Simulation summary

PET-OMat-S (machine-learned potential) predicts that the (11-20) surface of LaScNi2Si2 (space group P-3m1) (6.2 Å film) has a specific surface energy of 1.45 J m⁻². DFT-r2SCAN predicts that the neutral point defect $\mathrm{Ti_{Cu}}$ in TiCuO$_3$ (space group P$\bar{1}$, triclinic) (30-site supercell) (remark: doubtful: the moment doesn't fit the electron count, so bands are partly filled on this k-mesh) has a total magnetic moment per cell of 2.186 Bohr magnetons and a maximum spin magnetic moment on a single atom of 0.506 Bohr magnetons. vdW-DF gives HfSe$_2$I$_2$ (space group P$\bar{1}$, triclinic) an electron effective mass of 1.52 m0. r2SCAN+D3(BJ) predicts that the CuY$_3$O$_6$ (110) surface (space group P$\bar{1}$, triclinic) (11.5 Å thin film) (remark: doubtful: it includes the strain energy of another functional's geometry) has a specific surface energy of 1.39 J m⁻². DFT (LDA) predicts that the (010) surface of HfRhSi (space group Pnma) (7.8 Å film) has a density of states within about 0.2 eV of the Fermi energy of 0.857 states/eV per atom. WC predicts that Pb substituting for Si in Pt2Si (space group I4/mmm) (1 in 8) has a density of states within about 0.4 eV of the Fermi energy of 0.274 states/eV per atom. r2SCAN+SOC gives BiPd$_8$Sr$_4$Sb$_3$ (space group Fmm2, orthorhombic) (remark: doubtful: it includes the strain energy of another functional's geometry) a ΔE$_f$ of -0.76 eV per atom. DFT-r2SCAN predicts that the point defect $\mathrm{Ag_{Ni}}$ in ZnNiPt$_2$ (space group P4/mmm, tetragonal) (on 1 of 8 sublattice sites) has a lattice constant a of 3.935 angstrom, a unit-cell edge length c of 3.575 angstrom, an average bond length at the dopant site (12 nearest neighbors) of 2.752 angstrom and a relative change in volume per atom of 2.352 %. LAK predicts that a neutral Ar interstitial in KMgBi (space group P4/nmm) (24-atom cell, from the pure elements) (remark: doubtful: it includes the strain energy of another functional's geometry) has an E$_{form}$ of 1.17 eV. N12 predicts that the neutral point defect $\mathrm{Va_{Ag}}$ (site 8 of 8) in SnIn$_2$Ag$_{12}$Au (space group P4mm, tetragonal) (32-site supercell) has a density of states within about 0.4 eV of the Fermi energy of 0.312 states/eV per atom. AM05 gives the point defect $\mathrm{N_{O}}$ (site 3 of 4) in ordered Mg$_{0.5}$Zn$_{0.5}$O (space group Cmmm, orthorhombic) (on 1 of 12 sublattice sites) (remark: doubtful: it includes the strain energy of another functional's geometry) a substitution energy E$_{sub}$ of 4.56 eV. DFT (LDA) predicts that a 2D sheet of BiSbS$_2$I$_2$ (space group Pmn2$_1$, orthorhombic) (2 monolayers) has an electron effective mass of 0.29 m0. DFT-PBEsol gives Sr4Zn8SnGeSi6 (space group I-42m) a density of states within about 0.4 eV of the Fermi energy of 0.184 states/eV per atom and a ΔH$_{mix}$ relative to Sr$_2$Zn$_4$GeSi$_3$ (P$\bar{4}$m2) and Sr$_2$Zn$_4$SnSi$_3$ (P$\bar{4}$m2) of 0.983 meV per atom. r2SCAN+rVV10 predicts that Nb2Sn2Te3S3Se2 (space group Cm) has a calculated density of 5.485 g/cm³, a mean distance to the closest neighbouring atom of 2.558 angstrom, a lattice constant a of 12.57 angstrom, a unit cell dimension b of 7.422 angstrom, a unit-cell edge length c of 9.279 angstrom and a conventional unit cell angle β of 132.1 deg. r2SCAN+D3(BJ)-ATM predicts that TiRb$_2$KCl$_6$ (space group R$\bar{3}$, rhombohedral) (remark: doubtful: it includes the strain energy of another functional's geometry) has a ΔH$_{mix}$ relative to K$_3$TiCl$_6$ (R$\bar{3}$) and Rb$_3$TiCl$_6$ (R$\bar{3}$) of -15.45 meV per atom. DFT-HSE06 gives a thin (11$\bar{2}$0)-oriented layer of AlGa$_3$PSb$_3$ (ca. 8 Å thick, in the ordered crystal's own setting, outermost Sb sites occupied by Bi) a conduction band minimum below the vacuum level of 3.46 eV.